Simulation summary

r²SCAN+rVV10 shifted to the HSE06 gap predicts that C16H18O2 (space group Fdd2) has a refractive index at 589 nm for light polarized along a of 1.92, a n_b(589 nm) of 1.65 and a n (E ∥ c, λ = 589 nm) of 1.81.
r²SCAN+U+rVV10 shifted to the HSE06 gap predicts that CsGe2VBr8 (space group P-3) has an index of refraction at 589 nm for light polarized perpendicular to the c-axis of 2.46 and a n (E ∥ c, λ = 589 nm) of 2.18.
r²SCAN shifted to the HSE06 gap gives Mg3Al7Si4O22 (space group Amm2) a refractive index at 589 nm for light polarized along a of 1.61, a n_b(589 nm) of 1.62 and a n (E ∥ c, λ = 589 nm) of 1.62.
r²SCAN+rVV10 shifted to the HSE06 gap gives K2Cd2TeSe2 (space group C2/m) a n_b(589 nm) of 2.29, a principal refractive index at 589 nm (axis inclined 24° to c) of 2.36 and a n (λ = 589 nm, E at 57° to a) of 2.85.
r²SCAN shifted to the HSE06 gap predicts that LiBaAcO3 (space group Cmcm) has a refractive index at 589 nm for light polarized along a of 1.97, a n_b(589 nm) of 1.92 and a n (E ∥ c, λ = 589 nm) of 1.92.
r²SCAN shifted to the HSE06 gap predicts that In2O3 (space group C2/m) has a n (λ = 589 nm, E at 30° to a) of 2.08, a n_b(589 nm) of 2.09 and a principal refractive index at 589 nm (axis inclined 14° to c) of 2.09. Experimentally, In2O3 (Ia-3) has a refractive index of 1.95 (at 1250 nm).
r²SCAN+rVV10 shifted to the HSE06 gap predicts that Bi5O7Br (space group Cmce) has a refractive index at 589 nm for light polarized along a of 2.35, a n_b(589 nm) of 2.36 and a n (E ∥ c, λ = 589 nm) of 2.33.
r²SCAN shifted to the HSE06 gap predicts that Ca2ZrO4 (space group Pbam) has a refractive index at 589 nm for light polarized along a of 1.93, a n_b(589 nm) of 1.93 and a n (E ∥ c, λ = 589 nm) of 1.97.
r²SCAN shifted to the HSE06 gap gives Mg2InNpO6 (space group R3) an index of refraction at 589 nm for light polarized perpendicular to the c-axis of 2.01 and a n (E ∥ c, λ = 589 nm) of 1.99.
r²SCAN+U shifted to the HSE06 gap gives Li4CoMn3O8 (space group C2/m) a n (λ = 589 nm, E at 23° to a) of 2.20, a principal refractive index at 589 nm (axis inclined 59° to c) of 2.39 and a n_b(589 nm) of 2.42.
r²SCAN shifted to the HSE06 gap predicts that Mg4ZrN4 (space group P-1) has a n (λ = 589 nm, E at 27° to a) of 2.39, a refractive index at 589 nm for light polarized at 12° to b of 2.42 and a principal refractive index at 589 nm (axis inclined 37° to c) of 2.48.
r²SCAN shifted to the HSE06 gap predicts that Pb3TiO6 (space group Cmc21) has a refractive index at 589 nm for light polarized along a of 3.03, a n_b(589 nm) of 2.59 and a n (E ∥ c, λ = 589 nm) of 2.53.
r²SCAN+rVV10 shifted to the HSE06 gap predicts that LaNI (space group C2/m) has an index of refraction at 589 nm for light polarized perpendicular to the ab-plane of 2.53, a refractive index at 589 nm for light polarized along a of 2.79 and a n_b(589 nm) of 2.92.
r²SCAN+rVV10 shifted to the HSE06 gap gives C18H38Cl4CrO4Zn2 (space group P-1) a n (λ = 589 nm, E at 39° to a) of 1.58, a principal refractive index at 589 nm (axis inclined 47° to c) of 1.60 and a principal refractive index at 589 nm (axis inclined 46° to c) of 1.62.
r²SCAN+U shifted to the HSE06 gap gives Gd2MgCoO6 (space group R-3) an index of refraction at 589 nm for light polarized perpendicular to the c-axis of 2.49 and a n (E ∥ c, λ = 589 nm) of 2.47.
r²SCAN shifted to the HSE06 gap predicts that RbSc3O5 (space group Pnma) has a refractive index at 589 nm for light polarized along a of 1.87, a n_b(589 nm) of 1.96 and a n (E ∥ c, λ = 589 nm) of 1.92.
r²SCAN+U+rVV10 shifted to the HSE06 gap gives CsRb2MnBr5 (space group I4/mcm) an index of refraction at 589 nm for light polarized perpendicular to the c-axis of 1.74 and a n (E ∥ c, λ = 589 nm) of 1.76.
r²SCAN+rVV10 shifted to the HSE06 gap predicts that AgCu(NH3)4(SCN)3 (space group C2/m) has a n_b(589 nm) of 1.72, a principal refractive index at 589 nm (axis inclined 18° to c) of 1.78 and a n (λ = 589 nm, E at 36° to a) of 2.01.
r²SCAN shifted to the HSE06 gap predicts that BaPtNpO6 (space group P312) has an index of refraction at 589 nm for light polarized perpendicular to the c-axis of 2.36 and a n (E ∥ c, λ = 589 nm) of 2.10.
r²SCAN shifted to the HSE06 gap gives Li2PbUO6 (space group R3) an index of refraction at 589 nm for light polarized perpendicular to the c-axis of 2.30 and a n (E ∥ c, λ = 589 nm) of 2.31.
r²SCAN+rVV10 shifted to the HSE06 gap predicts that Rb2TiBr2Cl4 (space group I4/mmm) has an index of refraction at 589 nm for light polarized perpendicular to the c-axis of 2.01 and a n (E ∥ c, λ = 589 nm) of 2.12.
r²SCAN shifted to the HSE06 gap gives K2LiFeH6 (space group P-3m1) an index of refraction at 589 nm for light polarized perpendicular to the c-axis of 1.66 and a n (E ∥ c, λ = 589 nm) of 1.72.
r²SCAN+rVV10 shifted to the HSE06 gap gives GaUCl6 (space group C2/m) a n_b(589 nm) of 2.00, a principal refractive index at 589 nm (axis inclined 48° to c) of 2.32 and a n (λ = 589 nm, E at 34° to a) of 2.68.
r²SCAN+U shifted to the HSE06 gap gives LiY5Mo2O12 (space group Cm) a principal refractive index at 589 nm (axis inclined 5° to c) of 2.11, a refractive index at 589 nm for light polarized at 45° to b of 2.26 and a refractive index at 589 nm in another direction 45° from the b axis of 2.29.